DFT results

crystal & symmetry & system & measured & functional & remark & result \\
\hline
L10 PdPt & P4/mmm & - & - & SevenNet-0 (machine-learned potential) & - & bulk modulus 185 GPa \\
Ga$_5$AlP$_3$Sb$_3$ & P3m1 & Ge$_{Ga}$ (site 3 of 5), with 5% germanium & - & PBEsol & doubtful: the moment doesn't fit the electron count, so bands are partly filled on this k-mesh & theoretical gap between filled and empty levels 0.000 eV \\
Sn$_3$PbSeS$_3$ & P4/mmm & - & - & r2SCAN+SOC & - & volume 26 Å³ per atom \\
Hg2SSe & P3m1 & - & - & PET-OMat-S (machine-learned potential) & - & lowest optical phonon at the zone centre (negative if imaginary) 23.81 cm⁻¹ \\
thortveitite-type Mg$_2$As$_2$O$_7$ (110) surface & - & film thickness 5.2 Å & - & r2SCAN & - & theoretical band gap 4.2 eV \\
Mg3Zn3SSe5 & Cm & - & - & HSE06@PBE & - & theoretical smallest direct gap 2.569 eV \\
TaNbMo$_3$ (11$\bar{2}$0) surface & R3m & film thickness 4.5 Å & - & PBE & - & theoretical band gap 0.0 eV \\
C49 TiSi$_2$ (001) surface & - & film thickness 8.9 Å & TiSi2 (Fddd): work function 3.95 eV & PBEsol & - & work function 4.5 eV \\